At the PBEsol ΔSCF on r²SCAN geometries level, a substitutional vanadium impurity at the Zr site in m-zirconia (charge +1, atom: Zr with 7 O at 2.04 to 2.34 Å, 3.9 Å from the defect) (remark: such values missed their lab check, which had only other elements) shows a Zr 3d core-level shift relative to the perfect crystal of 0.37 eV.
According to r²SCAN ΔSCF on HSE06 geometries, a Zr atom (bonded to 7 O at 2.06 to 2.39 Å and 1 H at 2.15 Å; bonded to the added H; 6.1 Å into the orthorhombic Hf0.5Zr0.5O2 from the interface) at interstitial H (charge -1; 4.1 Å into the orthorhombic Hf0.5Zr0.5O2 from the interface) in a stack of orthorhombic Hf0.5Zr0.5O2(100) on amorphous SiO2 (remark: atoms' shifts narrowly missed their lab check; one small model of the interface; the alloy is an ordered stand-in) has a core-level Zr 3d binding-energy shift (relative to the mean line inside the orthorhombic Hf0.5Zr0.5O2 without the defect) of -0.14 eV.
According to PBEsol ΔSCF on r²SCAN geometries, a substitutional Rh impurity at the Hf site in ordered Hf0.5Zr0.5O2 (Pc) (polar orthorhombic phase, Hf and Zr in alternate (001) planes, charge -3, atom: Zr with 7 O at 2.07 to 2.32 Å and 1 Rh at 2.74 Å, 2.7 Å from the defect) (remark: such values missed their lab check, which had only other elements) has a Zr 3d core-level shift relative to the perfect crystal of -0.82 eV.